* Pt2Au [Fd-3m]: r2SCAN-L calculated E_gap 0.00 eV
* TaIrCoAl [R3m, #160], (110) in-plane biaxial strain of -1%: DFT (LDA) calculated E_gap 0.00 eV
* MgHg5Se4Te2 [P3m1, #156], (0001) in-plane biaxial strain of +2%: SG4 calculated E_gap 0.00 eV
* ordered PbGe0.5Sn0.5 [P3m1, #156], (0001) plane strained biaxially by -2.4%, remaining dimensions unchanged: hybrid DFT (HSE06) calculated E_gap 0.00 eV
* PtCdAgZn [P4mm, #99], in the unit cell of PtAuAgZn: HSE03+SOC calculated E_gap 0.00 eV
* ordered AgBr0.5I0.5 [P42cm, #101]: GW (G0W0@HSE06) calculated E_gap 3.76 eV
* Al3P2Sb [I-4m2], +2% uniaxial strain along [001], other dimensions held: hybrid DFT (HSE06) calculated E_gap 1.54 eV
* Zn3Cd2HgTe6 [P3m1, #156]: hybrid DFT (HSE06) calculated E_gap 1.17 eV